Calculations on cubic Ca6In2O (Fm-3m, No. 225) with PBEsol+D3(BJ) yield a density of states within about 0.2 eV of the Fermi energy of 1.068 states/eV per atom.
Calculations on Nb8Fe (Fmmm) (at 4 GPa) with BLYP yield a density of states within about 0.2 eV of the Fermi energy of 0.949 states/eV per atom.
Calculations on tetragonal Ge2LaPdPt (I-4m2, No. 119) with DFT (PBEsol) yield a density of states within about 0.2 eV of the Fermi energy of 0.622 states/eV per atom.
Calculations on tetragonal CoFe6NiPt2 (P4mm, No. 99) with r2SCAN meta-GGA yield a density of states within about 0.2 eV of the Fermi energy of 0.584 states/eV per atom, a spin polarization near E_F of -54.45 % and a max. atomic spin moment m_s of 3.228 Bohr magnetons.
With TM, we obtain for orthorhombic AgF2 (Cmce, No. 64) (+1.5% (010) biaxial strain) a density of states within about 0.2 eV of the Fermi energy of 0.539 states/eV per atom.
With r2SCAN meta-GGA, we obtain for orthorhombic Au2YZn5 (Immm, No. 71) a density of states within about 0.2 eV of the Fermi energy of 0.341 states/eV per atom.
Calculations on tetragonal NbW7 (P4/mmm, No. 123) (uniaxially strained by +1.2% along [110]) with DFT-LDA yield a density of states within about 0.2 eV of the Fermi energy of 0.381 states/eV per atom.
Calculations on tetragonal Ag3Hf4Ru (P4/mmm, No. 123) with DFT (PBEsol) yield a density of states within about 0.2 eV of the Fermi energy of 0.900 states/eV per atom, a Hill-averaged shear modulus G_H of 29.87 GPa, a Young's modulus (Voigt–Reuss–Hill average) of 83.80 GPa, a C11 of 170.8 GPa, a C12 of 120.7 GPa and a C13 of 139.0 GPa.
Calculations on hexagonal AsC2SnTa4 (P-6m2, No. 187) (+2.4% (0001) biaxial strain) with HSE12s yield a density of states within about 0.2 eV of the Fermi energy of 0.268 states/eV per atom, a strain energy per atom of 16.40 meV/atom and a mean in-plane normal stress in the tension-positive convention of 7.431 GPa.
Calculations on Zr2Sn (P63/mmc) with mTASK yield a density of states within about 0.2 eV of the Fermi energy of 0.271 states/eV per atom.
With HSE06 hybrid DFT, we obtain for monoclinic Co3NbW (Cc, No. 9) a density of states within about 0.2 eV of the Fermi energy of 0.476 states/eV per atom.
Calculations on Pt8Sn (I4/mmm) (-1.6% biaxial strain in the (110) plane) with DFT (PBEsol) yield a density of states within about 0.2 eV of the Fermi energy of 0.985 states/eV per atom, a strain energy per atom of 6.486 meV/atom and a mean in-plane normal stress in the tension-positive convention of -4.096 GPa.
Calculations on trigonal Pt2Se3Te3Ti (P31m, No. 157) (+1.2% (0001) biaxial strain) with DFT-LDA yield a density of states within about 0.2 eV of the Fermi energy of 0.180 states/eV per atom.
With WC, we obtain for bcc Fe (Im-3m, No. 229) a density of states within about 0.2 eV of the Fermi energy of 0.964 states/eV per atom, an avg. Fermi velocity v_F of 4.561 10⁵ m/s, a spin polarization near E_F of 36.70 % and a max. atomic spin moment m_s of 2.059 Bohr magnetons. In experiments on Fe (Im-3m), the ordered moment is 2.18 μB (for Fe, net of 3d and 4s parts, neutron diffraction).
With r2SCAN meta-GGA, we obtain for tetragonal Ge2Ni2Y (P4/nmm, No. 129) a density of states within about 0.2 eV of the Fermi energy of 0.525 states/eV per atom.
Calculations on tetragonal C5TaTi4 (I4/m, No. 87) (external pressure of 15 GPa) with HSE06 hybrid DFT yield a density of states within about 0.2 eV of the Fermi energy of 0.149 states/eV per atom.
With r2SCAN-L, we obtain for Fe4Pt4Ni (I4/mmm) (at 16 GPa) a density of states within about 0.2 eV of the Fermi energy of 0.934 states/eV per atom, a spin polarization near E_F of -53.26 % and a max. atomic spin moment m_s of 2.807 Bohr magnetons.
Calculations on trigonal AlBGa2P3Sb (P3m1, No. 156) with HSE06 hybrid DFT yield a density of states within about 0.2 eV of the Fermi energy of 0.084 states/eV per atom.
Calculations on rhombohedral Mo3V2 (R-3m, No. 166) with DFT (PBEsol) yield a density of states within about 0.2 eV of the Fermi energy of 0.612 states/eV per atom.
Calculations on tetragonal Co4Ni3 (I4/mmm, No. 139) with DFT (PBEsol) yield a density of states within about 0.2 eV of the Fermi energy of 1.369 states/eV per atom, a spin polarization near E_F of -77.79 % and a max. atomic spin moment m_s of 1.703 Bohr magnetons.
Calculations on hexagonal Mo2PtSe2Te4 (P-6m2, No. 187) (ε_biax = +2% in the (0001) plane, all other strains zero) with r2SCAN+rVV10 yield a density of states within about 0.2 eV of the Fermi energy of 0.343 states/eV per atom, a strain energy per atom of 7.870 meV/atom and a mean in-plane normal stress in the tension-positive convention of 2.545 GPa.
Calculations on tetragonal Ag4Ca2Ge3Sc (P-4m2, No. 115) (fixed Ca2ScPd4Ge3 cell) with SCAN yield a density of states within about 0.2 eV of the Fermi energy of 0.384 states/eV per atom.
Calculations on tetragonal Au2CuSnTe4 (I-42m, No. 121) with r2SCAN+SOC yield a density of states within about 0.2 eV of the Fermi energy of 0.427 states/eV per atom.
With DFT (PBEsol), we obtain for orthorhombic N4Ti3V (Cmmm, No. 65) (-2.25% (001) biaxial strain) a density of states within about 0.2 eV of the Fermi energy of 0.447 states/eV per atom, a strain energy per atom of 19.40 meV/atom and a mean in-plane normal stress in the tension-positive convention of -15.71 GPa.
With HSEsol, we obtain for monoclinic Ga2InNi6 (C2/m, No. 12) a density of states within about 0.2 eV of the Fermi energy of 0.412 states/eV per atom.
Calculations on tetragonal Ge2LaMnTi (I-4m2, No. 119) with MS-PBEl (remark: doubtful) yield a density of states within about 0.2 eV of the Fermi energy of 0.621 states/eV per atom, a spin polarization near E_F of -37.68 % and a max. atomic spin moment m_s of 3.059 Bohr magnetons.
With r2SCAN-L, we obtain for rhombohedral CPt (R-3m, No. 166) a density of states within about 0.2 eV of the Fermi energy of 0.412 states/eV per atom and an avg. Fermi velocity v_F of 6.978 10⁵ m/s.
Calculations on delafossite CoO2Pd (+2.4% shear, axes [1-100] and [0001]) with DFT-LDA yield a density of states within about 0.2 eV of the Fermi energy of 0.211 states/eV per atom and an avg. Fermi velocity v_F of 4.171 10⁵ m/s.
With MS2, we obtain for B2 AlIr (Pm-3m, No. 221) (uniaxially strained by +1.5% along [001]) (remark: doubtful: the average over energy may be far from the value at the Fermi level itself, and can even change the other way) a density of states within about 0.2 eV of the Fermi energy of 0.323 states/eV per atom.
With HSEsol, we obtain for orthorhombic Nb6TaZr (Amm2, No. 38) a density of states within about 0.2 eV of the Fermi energy of 1.099 states/eV per atom.
Calculations on Pt2NiCo3 (C2/m) with TASK yield a density of states within about 0.2 eV of the Fermi energy of 1.003 states/eV per atom, a spin polarization near E_F of -73.56 % and a max. atomic spin moment m_s of 2.091 Bohr magnetons.
With vdW-DF-C09, we obtain for Y4CuZn (P4/mmm) (on the lattice of Y4AgZn) a density of states within about 0.2 eV of the Fermi energy of 1.388 states/eV per atom.